Simulation summary

Task: estimate the PBEsol result for randomly distributed substitutional C on Si sites in titanium disilicide (space group #70) (Si-site fraction 4%, overall site fraction 2.9/100).
Answer: minimum interatomic distance r_min for C-C pairs 3.06 Å, smallest separation between any carbon atom and its nearest titanium neighbour 2.18 Å, smallest separation between any carbon atom and its nearest silicon neighbour 1.89 Å, minimum interatomic distance r_min for Ti-Ti pairs 2.85 Å, smallest separation between any titanium atom and its nearest silicon neighbour 2.40 Å and minimum interatomic distance r_min for Si-Si pairs 2.37 Å

Task: estimate the RPBE//r2SCAN+rVV10 result for the reaction Cl(g) → Cl(surface) on Ge(100) slab with Cl surface coverage of 6.3 atoms per square nanometre, built from the bare p(2×2) surface with buckled dimers (surface unit cell of 1.28 nm²) (remark: r2SCAN+rVV10 missed its lab check on metals).
Answer: mean reaction energy between zero coverage and this coverage -3.03 eV